Calculated properties

When a C atom (bonded to O and Ru, and to 3 W of the surface) of intact adsorbed RuCpEt(CO)2 on bare W(110) (coverage 0.88 per nm²) is calculated with r2SCAN ΔSCF on r2SCAN+rVV10 geometries (remark: its lab check passed, but had no case like this), the C 1s binding energy (referenced to the Fermi level, calibrated to one measured line) is 284.63 eV.
We ran DD-RSH-CAM on Pt<sub>Hf</sub> in HfO<sub>4</sub>Zr [P-1] (an ordered alloy) and found that its shortest Pt–O bond length, q = -2 is 1.96 Å, its platinum displacement from the lattice site in the -2 charge state is 0.85 Å, its shortest Pt–O bond length, q = -4 is 1.91 Å and its platinum displacement from the lattice site in the -4 charge state is 1.42 Å.
When the reaction O-H* + HfCl4 → O-HfCl3* + HCl (first ligand exchange) on monoclinic HfO<sub>2</sub>(-111) ALD starting surface with 2.3 terminal hydroxyls and 2.3 bridging hydroxyls (OH) per nm² (1.31 nm² cell) is calculated with ωB97M-V//r2SCAN+rVV10 (remark: r2SCAN+rVV10 missed its lab check on barriers), the overall energy barrier including desorption (largest rise from any state to a later one) is 1.23 eV.
When the reaction SiF(CH3)3* → Si(CH3)3* + F* on Pt(111) is calculated with harmonic transition-state theory on RPBE//rev-vdW-DF2, the 300 °C reverse rate constant per site at unit coverages, log10(k/s⁻¹) is 9.0 and the log10 of the reaction probability per incident gas molecule at 300 °C is -22.3.
When an N vacancy with added H near the SiO<sub>2</sub>/GaN(1-100) interface (0.5 Å into the GaN from interface 1) is calculated with hybrid DFT (HSE06) (remark: one site in one model; the passivant doesn't stay bonded at the defect; its depth differs with its charge), the total spin magnetisation in charge state +4 is 0.00 μ_B, the d(H–O), shortest bond of the H atom, q = +4 is 1.022 Å and the intrinsic atomic orbital charge, H atom, q = +4 is 0.41 e.
We ran LAK + defect scattering theory on the v<sub>Mo</sub>–O<sub>i</sub> center in Al<sub>5</sub>Mo [R-3c] (remark: not checked against measurements) and found that its average residual resistivity per at.% over crystal directions, dilute limit is 107 μΩ cm per at.%.
When a Ga atom (bonded to 6 O; 3.46 Å from the defect) at an O vacancy holding one H (charge +1; as H on metal; the missing O was bonded to 3 Ga; nearest metals Ga at 1.9 Å, Ga at 1.9 Å, Ga at 2.2 Å, Ga at 3.2 Å and Ga at 3.4 Å) in amorphous-phase Ga<sub>2</sub>O<sub>3</sub> is calculated with HSE06 on r2SCAN geometries (remark: such values missed their lab check; a learned potential made the glass), the nuclear quadrupole coupling constant C_Q of ⁷¹Ga is -16.4 MHz.
We ran LAK on r2SCAN geometries on an O atom (bonded to 2 Ga and 2 Zn; 1.85 Å from the defect) at an O vacancy holding one H (charge -1; as H on metal; the missing O was bonded to 3 Ga; nearest metals Ga at 1.5 Å, Ga at 1.9 Å, Ga at 2.0 Å, Zn at 2.5 Å and Zn at 3.4 Å) in amorphous Ga-Zn oxide (Ga:Zn = 1:2) (remark: such values missed their lab check; a learned potential made the glass; it may ionize in a larger cell; metals trap two of the electrons, and in HSE06 such forms are almost never as stable as charge +1) and found that its ¹⁷O C_Q is 2.57 MHz.
When the 3rd TS of Si-O scission in SiO<sub>2</sub> wet etching (etchant H<sub>3</sub>PO<sub>4</sub>, water solvent, cluster model SiF<sub>3</sub>-OSiH<sub>3</sub>) (2 further explicit waters, etchant at 1 mol/L, associative path; at this point: H transfer) is calculated with B3LYP-D4/C-PCM, the Si–O(leaving group) distance is 1.804 Å and the magnitude of the imaginary vibrational frequency is 691 cm^-1.
When the S<sub>O</sub>–Hf<sub>Si</sub> center in alpha-quartz O<sub>2</sub>Si (charge -1, spin 1/2, about C1 symmetry) is calculated with DD-PBE0 on HSE06 geometries (remark: this charge is never the stable one), the total net spin on hafnium atoms is 0.43 electrons, the total net spin on oxygen atoms is 0.24 electrons, the total net spin on sulfur atoms is 0.12 electrons and the total net spin on silicon atoms is 0.21 electrons.
We ran DFT (PBEsol) on Ni replacing Cu at the Σ5 [001](310) symmetrical tilt boundary of fcc Cu (one Ni atom per 0.20 nm² of boundary, pulled along its normal at 0 K with the lateral lattice held, 40-site bicrystal 3.6 Å across at its narrowest with boundaries 12 Å apart, strain counted from the clean bicrystal's length, tension positive) (remark: the boundary hardly binds this guest, so it's unlikely to reach this coverage) and found that its normal traction at 0% strain is 1.5 GPa, its normal traction at 3% strain is 7.0 GPa, its normal traction at 6% strain is 11.1 GPa, its normal traction at 9% strain is 14.1 GPa, its normal traction at 12% strain is 16.5 GPa and its normal traction at 15% strain is 18.4 GPa.
When C on Si's site next to Ti on Si's site in 4H-SiC [P63mc] (4H polytype, charge -1, C1 symmetry, local vibrational mode: the highest of 5, mostly of atoms other than the defect's C, in a phonon gap) is calculated with RPBE at r2SCAN's lattice (remark: its lab check passed, but had no case like this), the harmonic wavenumber for a supercell of 96 lattice sites with single-k-point sampling is 706 cm^-1.
We ran RPBE on rescaled r2SCAN geometries on the C-C pair (C off-centre on a vacant Ni site) in NiSi [Pnma] (MnP type structure, 96-site supercell) (remark: not checked against measurements; may include binding to the vacancy beside C; the two sharing one site, which wasn't tried, may be lower; the interaction reaches far, so further shells and periodic images may matter) and found that its E<sub>bind</sub> for the most energetically favourable geometry found (positive if bound) is 1.236 eV.
We ran G0W0@ωB97X-D3(BJ)//ωB97X-D3(BJ) on gaseous Ni(acac)2 (name: bis(acetylacetonato)nickel) (remark: not checked against measurements; a ground state's spin is unsure; spin-contaminated) and found that its binding energy of occupied level 7, counted from the highest, with levels of like energy grouped is 10.0 eV, its binding energy of occupied level 8, counted from the highest, with levels of like energy grouped is 10.4 eV, its binding energy of occupied level 9, counted from the highest, with levels of like energy grouped is 10.8 eV, its binding energy of occupied level 10, counted from the highest, with levels of like energy grouped is 11.9 eV, its binding energy of occupied level 11, counted from the highest, with levels of like energy grouped is 12.1 eV and its binding energy of occupied level 12, counted from the highest, with levels of like energy grouped is 12.6 eV.
When the aqueous reaction H2O2 + Hf(OH)3(NH2) → NH3 + Hf(OH)3(OOH) (undissociated molecules at 1 mol/L in pure water, no explicit solvent) is calculated with ωB97M-V/C-PCM//B3LYP-D4 (remark: checked against only a few measurements), the Gibbs free energy of reaction at 25 °C is -73.5 kJ mol⁻¹.
We ran hybrid DFT (HSE06) on Pt<sub>Zr</sub> in monoclinic O<sub>2</sub>Zr (charge +1, spin 1/2, about C1 symmetry, nucleus: Zr with 7 O at 2.04 to 2.34 Å, 2.34 Å from the atom with the most spin) (remark: hardly checked against measurements for such a metal; the isotropic part is numerically unsure by about 3 MHz; the isotropic part lacks core polarization) and found that its ⁹¹Zr principal hyperfine coupling constant of smallest magnitude is 5.15 MHz, its ⁹¹Zr hyperfine interaction tensor eigenvalue of second-largest magnitude is 5.58 MHz and its ⁹¹Zr principal hyperfine coupling constant of largest magnitude is 6.34 MHz.
When an O atom (bonded to 4 In; 3.96 Å from the defect) at interstitial H (charge +1; as a hydroxyl; nearest metals In at 2.6 Å, In at 2.6 Å, In at 2.6 Å, In at 2.8 Å and In at 3.2 Å) in amorphous ternary oxide containing indium and gallium in a mole ratio of 3 to 1 is calculated with LAK on r2SCAN geometries (remark: such values missed their lab check; a learned potential made the glass; includes a lasting rearrangement of the glass; the sign means little, as η is near 1), the ¹⁷O C_Q is 1.22 MHz.
We ran r2SCAN-D4/SMD//B3LYP-D4 on the aqueous cleavage of the Hf-N bond of Hf(OH)3-NHHf(OH)3 (a cluster model of the oxidised surface of a nitride of Hf) by H3PO4 (3 further explicit waters, etchant at 1 mol/L, an alternative to the lowest path found, a path on which the metal first binds the new group) (remark: this method missed its lab check; the metal has fewer neighbors than in many solids, so may react far more easily than its film; the metal may hold too few waters; ωB97M-V's barriers on metals are below measured ones; forms with a further bridge, which can be much lower, were left out) and found that its effective activation Gibbs energy at 25 °C (maximum rise above the lowest preceding minimum, reactants included) is 72.4 kJ mol⁻¹.
We ran RPBE on a single antimony adatom at an A-type step, with its square microfacet, on Rh(111) (remark: the same calculation in r2SCAN+rVV10 missed its lab check on barriers) and found that its E<sub>d</sub> on the upper terrace (hop mechanism) is 0.207 eV, its activation energy for adatom hopping along the foot of the step is 0.511 eV, its activation energy for hopping down over the step edge, starting at the upper edge is 0.496 eV, its saddle-point energy for hopping down the step relative to the terrace-diffusion saddle point is 0.381 eV, its exchange barrier for interlayer transport down the step, measured from the upper-edge site is 0.577 eV and its Ehrlich-Schwoebel (ES) barrier, exchange mechanism, as descent saddle minus terrace saddle is 0.462 eV.
We ran r2SCAN+rVV10 on initially bare α-MoO3(010), after adsorbing 5.4 HBr per nm² (1.29 nm² cell) (remark: a rebuilt layer, which a real surface needn't reach; from a provisional projection; the slab may be too thin) and found that its average Br–Mo ICOHP of added Br bonded to 1 Mo is -4.30 eV and its ICOBI bond index of the Br–Mo bonds, averaged over added Br with Mo coordination number 1 is 0.89.
When a Zn atom (bonded to 3 O; 3.89 Å from the defect) at an O vacancy (charge 0; the missing O was bonded to 2 In and 1 Zn; nearest metals Zn at 1.6 Å, In at 1.7 Å, In at 1.8 Å, In at 3.3 Å and Zn at 3.6 Å) in amorphous In-Zn oxide (In:Zn = 1:2) is calculated with LAK on r2SCAN geometries (remark: such values missed their lab check; a learned potential made the glass), the C_Q(⁶⁷Zn) is 52.3 MHz.
We ran r2SCAN+rVV10 on the band of the antisymmetric Si-C stretch of CH3 bonded to Si (mixed with the rock of CH3 bonded to Si; 2 modes per cell) at the reacting site after the step O-H* + SiMe3(NMe2) → O-SiMe3* + HNMe2 on Si<sub>0.5</sub>Ge<sub>0.5</sub>(100) with each dimer bearing OH at its Si end and H at its Ge end, on alternating sides from dimer to dimer along the row (1.2 nm² cell) (remark: one random arrangement of the alloy; the product may have lower forms) and found that its intensity-weighted average harmonic wavenumber is 703 cm^-1.
We ran r2SCAN with HSE06 band edges on F<sub>Se</sub> in MgSe<sub>8</sub>Zn<sub>7</sub> [F-43m] (an ordered alloy, on the 16e site with 3 Zn + 1 Mg neighbours at a mean 2.47 Å) (remark: the host's gap may be too narrow; this method missed its lab check) and found that its E(−1/+1) - E<sub>VBM</sub> is 2.08 eV and its E<sub>CBM</sub> - E(−1/+1) is 0.42 eV.
When Nb-doped InGaZnO<sub>4</sub> (R3m, 6.25% of In sites, 7.7×10²⁰ cm⁻³) (crystal with Ga and Zn in separate layers, periodic array of neutral dopants, at the undoped r2SCAN lattice, site symmetry 3m, no spin-orbit coupling) is calculated with TASK on r2SCAN geometries (remark: the same calculation in HSE06 missed its lab check; another form is close in energy, and other methods may prefer it; dopant states pin the Fermi level, so the carrier count is an estimate), the calculated shift in bandgap energy from the undoped to the doped crystal (host-like band edges) is 0.039 eV.
We ran optB88-vdW//rev-vdW-DF2 on SiH<sub>3</sub>N(CH<sub>3</sub>)<sub>2</sub> coadsorbed with a pre-existing acetylacetonate adlayer (2.6 acac per nm²) on a Co/Si-terminated CoSi(100) slab (1.56 nm² cell, acac: acetylacetonate) (remark: the same calculation in rev-vdW-DF2 missed its lab check on clean surfaces; it may split as it lands; an adsorbed state may be short-lived; the clean surface's cell may differ in width; it binds differently on the clean surface) and found that its change in adsorption energy relative to the clean surface (positive = weaker binding) is 1.42 eV.
We ran optB86b-vdW on an antiparallel bilayer of GaSe-type AlSe on SnS2 in AbC BaaB stacking (sites lettered from the bottom, anions in capitals, strained to a common lattice) (remark: not checked against measurements; sensitive to the choice of valence shells) and found that its energy relative to AbC AccA stacking is 6.87 meV per unit cell and its interlayer distance between facing atomic planes is 3.134 Å.
We ran HSE06 (relaxed in HSE06) + transition-state theory with r2SCAN prefactors on H interstitial defect in amorphous InGaZnO<sub>4</sub> (168-atom sample no. 6) (remark: a learned potential made the glass; the activation energy is too high, to judge by measurements) and found that its common logarithm of the defect's diffusion coefficient in cm² s⁻¹, charge state +1, 100 °C is -19.0, its common logarithm of the defect's diffusion coefficient in cm² s⁻¹, charge state +1, 200 °C is -15.3, its common logarithm of the defect's diffusion coefficient in cm² s⁻¹, charge state +1, 300 °C is -12.9 and its common logarithm of the defect's diffusion coefficient in cm² s⁻¹, charge state +1, 400 °C is -11.2.
We ran RPBE//rev-vdW-DF2 on the reaction Ru(EtCp)2* → Ru(cyclo[C(CHCH3)CHCHCHCH])(EtCp)* + H* on Al-terminated RuAl(100) precovered with 14.9 Al per nm² (1.61 nm² cell) (remark: the barrier may be too high, as the path starts above the reactants' lowest state; the layer is metastable; only an estimate, as no saddle converged; the reactant is unbound in this method, so this means little) and found that its activation energy (E<sub>a</sub>) relative to the adsorbed reactant state is 1.72 eV.
When the reaction Si-O + NH3 → Si-NH2 + H-O of one molecule with one Si-O bond in amorphous CaMgSi2O6 (at one 1.68 Å bond picked as typical, with the attacked Si bonded to 4 O, and the leaving O to 2 Si and 1 Mg at angles of 96° and 126° to the bond, in the product) is calculated with r2SCAN+rVV10 (remark: a learned potential made the glass; other bonds change too), the Bader atomic charge Q of the attacked silicon centre is 3.18 e, the q<sub>Bader</sub>(leaving O) is -1.52 e, the QTAIM charge of the molecule's N atom is -1.67 e and the AIM charge on the hydrogen atom being transferred is 0.66 e.
We ran r2SCAN+rVV10 with HSE06 band edges on interstitial Zn in Al2SbAs [P-4m2] (an ordered alloy, in the growth that favours it most, with chemical potentials relative to the elements of 0 eV for Zn) (remark: a lower state may be missing; not checked against measurements) and found that its formation energy at the VBM for charge state +2 is 0.64 eV, its formation energy at the VBM for charge state +1 is 1.01 eV, its formation energy at the VBM for charge state 0 is 1.88 eV and its formation energy (E<sub>F</sub> = E<sub>g</sub>/2) is 1.68 eV.
When CHCOH* on Al/Cu-terminated η2-CuAl(001), Miller indices in the b < c < a setting is calculated with detailed balance with unit sticking on optB88-vdW//rev-vdW-DF2 (remark: the same calculation in rev-vdW-DF2 missed its lab check on binding energies), the log10 k<sub>des</sub> (s⁻¹) at 200 °C is -10.8, the log10 k<sub>des</sub> (s⁻¹) at 300 °C is -5.9 and the log10 k<sub>des</sub> (s⁻¹) at 400 °C is -2.4.
We ran HSE06 on r2SCAN geometries on an extra Nb atom in hydrogenated amorphous silicon nitride (SiN:H) with 20% H (charge 0, mean over cells) (remark: not checked against measurements; the glass is a bond-switching model; a lower path may be missing; charge or spin leaves the guest in some cells) and found that its E<sub>m</sub> (10 Å, from lowest-energy site) is 3.88 eV.